Task: estimate the r2SCAN+rVV10 result for C₁₀H₁₆N₄Se₃ [P2₁, #4].
Answer: mean C Bader volume 8.3 Å^3, mean H Bader volume 6.7 Å^3, mean N Bader volume 11.5 Å^3 and mean Se Bader volume 32.4 Å^3

Task: estimate the r2SCAN+rVV10 result for C₁₆H₁₈Br₂N₂NiO₂S₄ [P-1, #2].
Answer: mean N Bader volume 11.9 Å^3, mean H Bader volume 6.6 Å^3, mean Ni Bader volume 10.1 Å^3, mean C Bader volume 9.9 Å^3, mean O Bader volume 12.9 Å^3 and mean S Bader volume 28.7 Å^3

Task: estimate the r²SCAN result for Ga₄Zn₃PtLa₂ [P-4m2, #115].
Answer: mean La Bader volume 22.5 Å^3, mean Pt Bader volume 24.6 Å^3, mean Zn Bader volume 17.1 Å^3 and mean Ga Bader volume 18.5 Å^3

Q: What does r²SCAN give for Ag₂GeAsSe₄ [P1, #1]?
A: The mean Ag Bader volume is 19.8 Å^3, the mean Ge Bader volume is 18.7 Å^3, the mean As Bader volume is 19.5 Å^3 and the mean Se Bader volume is 25.8 Å^3.

Q: What does r²SCAN give for Rh₃H₈ [Pm-3m, #221]?
A: The mean Rh Bader volume is 14.3 Å^3 and the mean H Bader volume is 3.9 Å^3.

Task: estimate the r2SCAN+rVV10 result for PaHSeCl [R3m].
Answer: mean Pa Bader volume 19.0 Å^3, mean H Bader volume 6.4 Å^3, mean Se Bader volume 32.4 Å^3 and mean Cl Bader volume 28.0 Å^3

Task: estimate the r2SCAN+U result for FeMoO4Cl [P4/nmm].
Answer: mean Fe Bader volume 8.5 Å^3, mean Mo Bader volume 10.7 Å^3, mean O Bader volume 17.0 Å^3 and mean Cl Bader volume 31.4 Å^3

Q: What does r2SCAN+U give for VHf₂Ba₃O₉ [C2/m, #12]?
A: The mean Ba Bader volume is 21.3 Å^3, the mean Hf Bader volume is 9.8 Å^3, the mean V Bader volume is 7.0 Å^3 and the mean O Bader volume is 12.9 Å^3.

Q: What does r²SCAN give for Cu₂ScLaSi₂ [P-3m1, #164]?
A: The mean La Bader volume is 22.9 Å^3, the mean Sc Bader volume is 10.5 Å^3, the mean Cu Bader volume is 16.3 Å^3 and the mean Si Bader volume is 22.1 Å^3.

Q: What does r²SCAN give for Sn₂Pt₃PdLa₂ [P3m1, #156]?
A: The mean La Bader volume is 20.8 Å^3, the mean Pd Bader volume is 20.7 Å^3, the mean Pt Bader volume is 24.2 Å^3 and the mean Sn Bader volume is 21.2 Å^3.

Task: estimate the r²SCAN result for HfSiAs [P4/nmm, #129].
Answer: mean Hf Bader volume 13.3 Å^3, mean Si Bader volume 17.8 Å^3 and mean As Bader volume 21.9 Å^3

Q: What does r²SCAN give for Ir₂S₃O₁₂ [R-3, #148]?
A: The mean Ir Bader volume is 13.6 Å^3, the mean S Bader volume is 3.5 Å^3 and the mean O Bader volume is 14.0 Å^3.